Calculated properties

* InSbOF5 (C2/m, monoclinic), sheared by +6.75% between the [001] and [010] axes: PBEsol (remark: doubtful) orientationally averaged effective hole mass (harmonic average) 2.327 m₀
* ordered W0.5Mo0.5S2 (P-6m2, hexagonal), sheared by +3.6% between the [1-100] and [0001] axes: PBE+D3(BJ) orientationally averaged effective hole mass (harmonic average) 0.673 m₀, strain energy 1.454 meV per atom, shear stress τ 0.705 GPa